First-principles data

When amorphous Ta35Ti7Te58 oxide is calculated with r²SCAN+rVV10 (remark: a learned potential made the glass; this method failed its lab check; its conductivities tend to be low), the 600 K thermal conductivity by the Allen-Feldman (AF) method is 0.642 W/m-K.